Crystal  Space group  Case  Functional  Remark  E$_{form}$ [eV]
trigonal Ti$_{6}$Bi$_{2}$As  P31m, no. 157  neutral $\mathrm{As_{Bi}}$, 27-atom cell, from the pure elements  DFT-PBEsol  -  -1.57
CaScPt2Al  I-4m2  neutral Al vacancy, 45-atom cell, from the pure elements  SevenNet-l3i5 (machine-learned potential)  -  1.92
cubic MoCu$_{3}$Te$_{4}$  P$\bar{4}$3m, no. 215  neutral $\mathrm{Vac_{Te}}$, 32-atom cell, from the pure elements  DFT-PBEsol  -  2.80
Si8CGe7  Pmm2  neutral Si vacancy (site 2 of 6), 32-atom cell, from the pure elements  DFT-HSE06  doubtful: it includes the strain energy of another functional's geometry  2.68
monoclinic Mg$_{3}$GeSi$_{4}$N$_{8}$  C2, no. 5  neutral $\mathrm{Vac_{N}}$ (site 3 of 4), 32-atom cell, from the pure elements  DFT-r2SCAN  -  4.31
hexagonal VMoIr$_{6}$  P$\bar{6}$m2, no. 187  neutral $\mathrm{Va_{Ir}}$ (site 1 of 2), 24-atom cell, from the pure elements  PET-MAD-S 1.6 (machine-learned potential)  -  2.87
monoclinic PdAgCu$_{4}$Sn$_{2}$  Pm, no. 6  neutral $\mathrm{Pd_{Ag}}$, 32-atom cell, from the pure elements  PET-OMat-S (machine-learned potential)  -  -0.84
triclinic Sn$_{2}$Si$_{5}$C$_{2}$Ge$_{5}$  P1, no. 1  neutral $\mathrm{Vac_{C}}$ (next to 3 Si and 1 Sn), 28-atom cell, from the pure elements  DFT-HSE06  doubtful: it includes the strain energy of another functional's geometry  -1.08
TiMo$_{4}$S$_{8}$Se$_{2}$  -  neutral $\mathrm{Se_{Mo}}$ (site 3 of 4) in a sheet, 30-atom cell, from the pure elements  DFT (LDA)  doubtful: it includes the strain energy of another functional's geometry  5.49
tetragonal RhPt$_{4}$Al$_{5}$  P4/m, no. 83  neutral $\mathrm{Vac_{Al}}$ (14-fold site), 30-atom cell, from the pure elements  PET-OMAD-S (machine-learned potential)  doubtful: it relaxed to a cell whose proportions differ from the given one's by over 8%  1.33
orthorhombic Sc$_{2}$Al$_{3}$N$_{5}$  Imm2, no. 44  neutral $\mathrm{Vac_{Sc}}$, 50-atom cell, from the pure elements  r²SCAN+D3(BJ)-ATM  -  9.37
tetragonal Zr$_{3}$Ti$_{2}$N$_{5}$  I4/mmm, no. 139  neutral $\mathrm{Ti_{Zr}}$ (site 2 of 2), 50-atom cell, from the pure elements  DFT-PBEsol  -  0.11
GeRhTe$_{3}$  -  neutral $\mathrm{Vac_{Rh}}$ in a sheet, 30-atom cell, from the pure elements  DFT-HSE06  doubtful: it includes the strain energy of another functional's geometry  4.11
MgCuO2  #67  neutral Mg vacancy (VMg), 32-atom host supercell, chemical potentials taken from the elemental phases  DFT-HSE06  doubtful: it includes the strain energy of another functional's geometry  5.84
tetragonal LaTiSb$_{2}$  P4/nmm, no. 129  neutral $\mathrm{Vac_{Ti}}$, 32-atom cell, from the pure elements  DFT-PBEsol  -  1.54
tetragonal NiAgIn$_{4}$  P4/mmm, no. 123  neutral $\mathrm{Vac_{Ni}}$, 24-atom cell, from the pure elements  SevenNet-0 (machine-learned potential)  -  0.57
tetragonal ZnGa$_{2}$SnN$_{4}$  I$\bar{4}$, no. 82  neutral $\mathrm{Zn_{Sn}}$, 40-atom cell, from the pure elements  DFT-HSE06  doubtful: it includes the strain energy of another functional's geometry  3.88
monoclinic Pb$_{3}$SnS$_{4}$  Pm, no. 6  neutral $\mathrm{Sn_{i}}$, 32-atom cell, from the pure elements  PET-MAD-S 1.6 (machine-learned potential)  doubtful: it includes the strain energy of another functional's geometry  1.99
hexagonal Ni$_{7}$B$_{3}$  P6$_{3}$mc, no. 186  neutral $\mathrm{Vac_{B}}$, 40-atom cell, Ni-rich  optPBE-vdW  doubtful: it includes the strain energy of another functional's geometry  0.04
trigonal Co$_{2}$BiO$_{6}$  P$\bar{3}$1m, no. 162  neutral $\mathrm{Co_{i}}$, 27-atom cell, from the pure elements  DFT-PBEsol  doubtful  -1.60
tetragonal Sr$_{14}$CaMg  P4/mmm, no. 123  neutral $\mathrm{H_{i}}$, 32-atom cell, from the pure elements  DFT-PBEsol  -  -0.81
Ti2Pd2Ni2InAl  P-4m2  neutral Pd vacancy, 32-atom cell, from the pure elements  DFT-HSE06  doubtful: it includes the strain energy of another functional's geometry  1.86
monoclinic InAl$_{3}$P$_{4}$  Pm, no. 6  neutral $\mathrm{In_{P}}$ (site 1 of 4), 32-atom cell, from the pure elements  WC  doubtful: it includes the strain energy of another functional's geometry  3.84
rhombohedral Sr$_{2}$Pd$_{3}$Ge  R$\bar{3}$m, no. 166  neutral $\mathrm{Pd_{Ge}}$, 24-atom cell, from the pure elements  DFT-PBEsol  -  0.14